Calculated properties

crystal  system  theory  remark  log10 of the first-order rate constant for reaction of the adsorbed species, in s⁻¹, at 250 °C
a-SiO$_{2}$ with a surface OH coverage of 4.1 per nm²  reaction [C2H3O2]* + TiCl4 → Cl* + [C2H3O2]TiCl3 at a full inhibitor layer of acetic acid (bound by AcOH + OH* → C2H3O2* + H2O; 3.4 per nm²), A = 1.45 nm², P = 10 Pa  transition-state theory on optB88-vdW//r²SCAN+rVV10  not checked against measurements; an unconfirmed saddle; one patch of a glass that a learned potential made; the slab has a lower form; with estimated vibrations  -0.6
a-Al$_{2}$O$_{3}$ with a surface OH coverage of 7.2 per nm²  reaction butanal → butanal* (bound by its C and its O), A = 1.11 nm², P = 10 Pa  transition-state theory on optB88-vdW//r²SCAN+rVV10  r2SCAN+rVV10 missed its lab check on sticking probabilities; includes a surface proton's move; one patch of a glass that a learned potential made; the slab has a lower form; with estimated vibrations  6.9
amorphous Si3N4 with 4.3 NH2 and 4.3 NH per nm²  reaction [C2F3O2]* + HfCp(NMe2)3 → NMe2* + [C2F3O2]Hf(C5H5)(NMe2)2 (HfCp(NMe2)3 = (cyclopentadienyl)tris(dimethylamido)hafnium) at a full inhibitor layer of CF3COOH (bound by CF3COOH + NH2* → C2O2F3* + NH3; 3.4 per nm²), less one molecule per cell,, 1.16 nm² cell, gas at 10 Pa  transition-state theory on optB88-vdW//r²SCAN+rVV10  not checked against measurements; a higher saddle may lie on the way; an unconfirmed saddle; its edge-sharing tetrahedra may be unusually reactive; one patch of a glass that a learned potential made; the slab has a lower form; with estimated vibrations  -23.9
a-HfO$_{2}$ with a surface OH coverage of 6.7 per nm²  reaction O-[C3H9Si]* + Hf(NEtMe)4 → O-Hf(NEtMe)3* + [C3H9Si]NEtMe (Hf(NEtMe)4 = tetrakis(ethylmethylamido)hafnium) at a full inhibitor layer of (dimethylamino)trimethylsilane (bound by SiMe3(NMe2) + H* → SiC3H9* + C2H7N; 2.5 per nm²), less one molecule per cell,, A = 1.19 nm², P = 10 Pa  transition-state theory on ωB97M-V//r²SCAN+rVV10  not checked against measurements; crowded by its periodic images; one patch of a glass that a learned potential made; other bonds change too; with estimated vibrations  -4.5